First-principles data

r²SCAN predicts that Ac₂CuTcO₆ (space group P2₁/c) has a ΔEf of -2.57 eV per atom.
r2SCAN+U gives Sr₄CrRuTc₂O₁₂ (space group P4/m) a ΔEf of -2.49 eV per atom.
r²SCAN gives Mn₅PtSn₂ (space group P4/mmm) a ΔEf of -0.24 eV per atom.
GGA-PBE gives CsCl-type CaTl (space group Pm3̄m) a ΔEf of -0.45 eV per atom. Experimentally, it has a formation enthalpy of -163.2 kJ/mol.
GGA-PBE predicts that cubic Sr₂FeMoO₆ has a ΔEf of -2.29 eV per atom.
r²SCAN predicts that Ba₂Mg₁₄Pd₃ (space group R3̄m) has a ΔEf of -0.29 eV per atom.
r²SCAN gives MnCoB₂ (space group P2₁/m) a ΔEf of -0.31 eV per atom.
r2SCAN+D4 gives HfONH (space group P4̄2₁m) a ΔEf of -2.05 eV per atom.
r²SCAN predicts that CoWN2 (space group P63/mmc) has a ΔEf of -0.35 eV per atom.
r²SCAN predicts that BaIrSbF (space group P4/mmm) has a ΔEf of -1.93 eV per atom.
r²SCAN predicts that Sn2IF3 (space group Cmcm) has a ΔEf of -1.95 eV per atom.
GGA-PBE gives TaCoSb (space group F4̄3m) a ΔEf of -0.11 eV per atom.
r2SCAN+U predicts that orthorhombic perovskite CaCoO₃ has a ΔEf of -1.89 eV per atom.
r²SCAN gives Sc3Ni2Te2 (space group P-3m1) a ΔEf of -0.91 eV per atom.
r2SCAN+rVV10 predicts that NaMoO₂ (space group P1̄) has a ΔEf of -1.99 eV per atom.
r2SCAN+rVV10 gives TlAlCr₂O₈ (space group C2/m) a ΔEf of -2.07 eV per atom.
HSEsol gives KAgSe (space group P6₃/mmc) a ΔEf of -0.79 eV per atom.
PBE0 gives RaHfF₆ (space group P3m1) a ΔEf of -3.98 eV per atom.
r2SCAN+D4 predicts that Ge2TeSe (space group R3m) has a ΔEf of -0.10 eV per atom.
r²SCAN gives Cs₂AgScCl₆ (space group Fm3̄m) a ΔEf of -2.11 eV per atom.
GGA-PBE gives NiB (space group Pnma) a ΔEf of -0.24 eV per atom. In the lab, NiB (orthorhombic, Cmcm) shows a formation enthalpy of -46.4 kJ/mol (298 K).
r2SCAN+rVV10 gives TaNbCl₂F₆ (space group C2) a ΔEf of -2.88 eV per atom.
r²SCAN gives Y₃NiAl₅ (space group P6̄2m) a ΔEf of -0.60 eV per atom.
r²SCAN predicts that Fe4CoNi3 (space group P4/mmm) has a ΔEf of -0.07 eV per atom.
HSE predicts that Sr₄SeS₃ (space group Pm3̄m) has a ΔEf of -2.30 eV per atom.
r2SCAN+D4 gives (PCl₃)(P₄O₉) (space group Cm) a ΔEf of -1.74 eV per atom.
r²SCAN gives VRe₅B₃ (space group C222) (treated as non-magnetic) a ΔEf of -0.37 eV per atom.
r2SCAN+U predicts that BaSr₃Mn₄O₁₂ (space group P6̄m2) has a ΔEf of -2.53 eV per atom.
r²SCAN gives BeHPO4·5H2O (space group P1) a ΔEf of -1.43 eV per atom.
r²SCAN gives SrRuO₃ (space group I4/mmm) a ΔEf of -2.04 eV per atom.
r²SCAN gives Li₂EuSiO₄ (space group I4̄2m) a ΔEf of -2.86 eV per atom.
HSEsol predicts that BaAgScTe₃ (space group Cmcm) has a ΔEf of -1.36 eV per atom.